With r2SCAN+rVV10, we obtain for a surface In atom (bonded to 3 O, and to N of the adsorbate; 0.7 Å below the adsorbate-free surface's top heavy atom) beside intact adsorbed SiH3(NiPr2) on bare non-crystalline InGaZnO4 (coverage 0.86 × 10¹⁴ cm⁻²) (remark: one small patch, and a learned potential made the glass; partly dissociated, with a bond stretched by over 18%; at best metastable, as a reacted form is lower; a bond of the surface opens) a minimum bond distance r_min(In–O) of 1.97 Å, a length of the longest indium–oxygen bond of 2.14 Å and a length of the In-N bond to the adsorbed species of 2.21 Å.